compound	system	functional	remark	result
aqueous silicon nitride etch step in which water breaks the Si-N bond of the model cluster Si(OH)<sub>3</sub>-NH<sub>2</sub> with the help of F⁻	3 further explicit waters, etchant at 1 mol/L, associative path	ωB97M-V/C-PCM//B3LYP-D4	this method missed its lab check	free energy of the pre-reaction complex with respect to the isolated reactants at 25 °C 6.2 kJ mol⁻¹; G(TS1) − G(separated reactants) for Si–O formation at 25 °C 54.2 kJ mol⁻¹; Gibbs free energy change for forming the intermediate adduct from the separated reactants at 25 °C 50.1 kJ mol⁻¹; ΔG(TS2, Si–N cleavage + H transfer) vs. separated reactants at 25 °C 57.0 kJ mol⁻¹; G(product complex) − G(separated reactants) at 25 °C -38.7 kJ mol⁻¹
aqueous cleavage of the Ge-Ge bond of GeH3-GeH3 (a cluster model of germanium) by water	3 further explicit waters, in pure water, direct path with no adduct	ωB97M-V/C-PCM//B3LYP-D4	this method missed its lab check	free energy of the pre-reaction complex with respect to the isolated reactants at 25 °C 33.5 kJ mol⁻¹; Gibbs free energy of the intermediate (bond cleaved, new group on the central atom) relative to the separated reactants at 25 °C 159.1 kJ mol⁻¹; TS2 free energy referenced to the free reactants (H-transfer step, T = 25 °C) 160.8 kJ mol⁻¹; G(product complex) − G(separated reactants) at 25 °C 42.1 kJ mol⁻¹
oxidation of the Si–H bond in the SiGe cluster model SiH(GeH<sub>3</sub>)F–H by H<sub>2</sub>O<sub>2</sub> in aqueous solution	3 further explicit waters, etchant at 1 mol/L, multistep oxidation	LC-ωPBE-D3(BJ)/SMD//B3LYP-D4	this method missed its lab check	free energy of the pre-reaction complex with respect to the isolated reactants at 25 °C 24.2 kJ mol⁻¹; Gibbs free energy change for forming the intermediate adduct from the separated reactants at 25 °C 38.5 kJ mol⁻¹; free energy of the second transition state (formation of the H-O bond with cleavage of the Si-H and O-O bonds) with respect to the isolated reactants at 25 °C 123.2 kJ mol⁻¹; G(product complex) − G(separated reactants) at 25 °C -426.3 kJ mol⁻¹
the aqueous oxidation of the In-As bond of In(OH)2(H2O)-AsH2 (a cluster model of InAs) by Br2	3 further explicit waters, etchant at 1 mol/L, multistep oxidation	ωB97M-V/SMD//B3LYP-D4	this method missed its lab check; includes the metal's uptake of water; the metal may hold too few waters	free energy of the pre-reaction complex with respect to the isolated reactants at 25 °C 12.4 kJ mol⁻¹; Gibbs energy of the intermediate relative to the separated reactants (with the bond whole and no new group other than water on the metal after the oxidant has split, 25 °C) -161.4 kJ/mol; G(product complex) − G(separated reactants) at 25 °C -250.9 kJ mol⁻¹
OH⁻-mediated Si–Ge bond scission in the SiGe model cluster SiH<sub>2</sub>F-GeH<sub>3</sub> in water	3 further explicit waters, etchant at 1 mol/L, associative path	r2SCAN-D4/SMD//B3LYP-D4	this method missed its lab check	free energy of the pre-reaction complex with respect to the isolated reactants at 25 °C 33.5 kJ mol⁻¹; Gibbs free energy of the first intermediate (adduct) relative to the separated reactants at 25 °C -18.3 kJ mol⁻¹; G<sub>rel</sub>(TS2) at 25 °C (Si–Ge bond rupture, isolated reactants = 0) -17.2 kJ mol⁻¹; relative Gibbs energy ΔG of INT2 (bond cleaved, incoming group bound to the central atom, 25 °C, separated reactants as zero) -31.1 kJ mol⁻¹; ΔG(TS3, H transfer) vs. separated reactants at 25 °C -35.9 kJ mol⁻¹; G(product complex) − G(separated reactants) at 25 °C -102.7 kJ mol⁻¹
Ge(OH)<sub>3</sub>-SiH<sub>3</sub> + CH3C(O)OOH reaction in water (Ge-Si bond oxidation, cluster model of SiGe)	3 further explicit waters, etchant at 1 mol/L, multistep oxidation	PBE0-D3(BJ)/SMD//B3LYP-D4	this method missed its lab check	free energy of the pre-reaction complex with respect to the isolated reactants at 25 °C 17.2 kJ mol⁻¹; free energy of activation from the separated reactants to the first transition state at 25 °C (Si–O bond formation with 2 hydrogen transfers) 69.2 kJ mol⁻¹; Gibbs energy at 25 °C of intermediate 1 (bond not yet cleaved) with respect to the infinitely separated reactants 66.0 kJ mol⁻¹; TS2 free energy referenced to the free reactants (H-transfer step, T = 25 °C) 67.5 kJ mol⁻¹; Gibbs energy of the second intermediate relative to the separated reactants (with the bond whole, 25 °C) 70.7 kJ/mol; Gibbs energy of the third intermediate relative to the separated reactants (with the bond broken and nothing in its place, 25 °C) 20.9 kJ/mol
Si(SiH<sub>3</sub>)<sub>3</sub>-Cl + HF<sub>2</sub>⁻ (Si-Cl cleavage in water, cluster model of halogen-etched Si)	3 further explicit waters, etchant at 1 mol/L, direct path with no adduct	ωB97M-V/SMD//B3LYP-D4	this method missed its lab check	free energy of the pre-reaction complex with respect to the isolated reactants at 25 °C 17.6 kJ mol⁻¹; G(product complex) − G(separated reactants) at 25 °C -27.4 kJ mol⁻¹
the aqueous cleavage of the Ti-N bond of Ti(OH)3-NHTi(OH)3 (a cluster model of the oxidised surface of a nitride of Ti) by H2PO4⁻	3 further explicit waters, etchant at 1 mol/L, a path on which the metal first binds the new group	LC-ωPBE-D3(BJ)/SMD//B3LYP-D4	this method missed its lab check; includes the metal's uptake of water; the metal may hold too few waters; forms with a further bridge, which can be much lower, were left out	free energy of the pre-reaction complex with respect to the isolated reactants at 25 °C -7.1 kJ mol⁻¹; G(TS1) − G(separated reactants) for Ti–O formation at 25 °C -7.8 kJ mol⁻¹; G(intermediate) − G(separated reactants) at 25 °C (bond intact, new non-aqua ligand on the metal) -60.3 kJ mol⁻¹; G<sub>rel</sub>(TS2) at 25 °C (Ti–N bond rupture, isolated reactants = 0) -20.2 kJ mol⁻¹; G(product complex) − G(separated reactants) at 25 °C -84.5 kJ mol⁻¹
the aqueous cleavage of the Hf-O bond of Hf(OH)3-OTi(OH)3 (a cluster model of doped or mixed HfO2) by H2O2 (keeping its O-O bond)	3 further explicit waters, etchant at 1 mol/L, a path on which the metal first binds the new group	LC-ωPBE-D3(BJ)/SMD//B3LYP-D4	this method missed its lab check; includes the metal's uptake of water; the metal may hold too few waters; forms with a further bridge, which can be much lower, were left out	free energy of the pre-reaction complex with respect to the isolated reactants at 25 °C -54.9 kJ mol⁻¹; free energy of activation from the separated reactants to the first transition state at 25 °C (Hf–O bond formation with 2 hydrogen transfers) -0.7 kJ mol⁻¹; free-energy difference at 25 °C (first intermediate, with the bond intact and a non-water entering group attached to the metal, minus separated reactants) -54.7 kJ mol⁻¹; G(TS2) − G(separated reactants) at 25 °C (TS2: Hf–O formation + 2 H transfers) -11.4 kJ mol⁻¹; Gibbs free energy of the second intermediate (bond intact, new non-water ligand on the metal) relative to the separated reactants at 25 °C -41.4 kJ mol⁻¹; ΔG(separated reactants → Hf-O cleavage TS3) at 25 °C 8.3 kJ mol⁻¹
Si–O cleavage reaction Si(OSiH<sub>3</sub>)<sub>2</sub>(CH<sub>3</sub>)–OSiH<sub>3</sub> + H2O in aqueous solution (ethylenediamine-assisted, cluster model of low-k OSG)	3 further explicit waters, etchant at 1 mol/L, associative path	ωB97M-V/C-PCM//B3LYP-D4	this method missed its lab check	free energy of the pre-reaction complex with respect to the isolated reactants at 25 °C 36.3 kJ mol⁻¹; ΔG‡(TS1) vs. separated reactants (Si–O formation + H transfer, 25 °C) 60.5 kJ mol⁻¹; Gibbs free energy change for forming the intermediate adduct from the separated reactants at 25 °C 45.2 kJ mol⁻¹; G<sub>rel</sub>(TS2) at 25 °C (Si–O bond rupture, isolated reactants = 0) 57.2 kJ mol⁻¹; G(product complex) − G(separated reactants) at 25 °C 23.4 kJ mol⁻¹
Si-N bond-breaking step in wet etching of SiCN (modeled by the Si(CH<sub>2</sub>SiH<sub>3</sub>)(OH)<sub>2</sub>-NHSiH<sub>3</sub> cluster) by liquid water	3 further explicit waters, in pure water, direct path with no adduct	PBE0-D3(BJ)/SMD//B3LYP-D4	this method missed its lab check	free energy of the pre-reaction complex with respect to the isolated reactants at 25 °C 7.8 kJ mol⁻¹; free-energy barrier from the separated reactants at 25 °C for forming Si–O and breaking Si–N with 3 H transfers 93.0 kJ mol⁻¹; G(product complex) − G(separated reactants) at 25 °C -23.0 kJ mol⁻¹
OH⁻-mediated Si–N bond scission in the SiCN model cluster Si(CH<sub>3</sub>)(NH<sub>2</sub>)<sub>2</sub>-NHSiH<sub>3</sub> in water	3 further explicit waters, etchant at 1 mol/L, associative path	LC-ωPBE-D3(BJ)/SMD//B3LYP-D4	this method missed its lab check	free energy of the pre-reaction complex with respect to the isolated reactants at 25 °C 30.8 kJ mol⁻¹; G(TS1) − G(separated reactants) for Si–O formation at 25 °C 70.1 kJ mol⁻¹; Gibbs free energy change for forming the intermediate adduct from the separated reactants at 25 °C 61.4 kJ mol⁻¹; ΔG(TS2, Si–N cleavage + H transfer) vs. separated reactants at 25 °C 75.1 kJ mol⁻¹; G(product complex) − G(separated reactants) at 25 °C -16.0 kJ mol⁻¹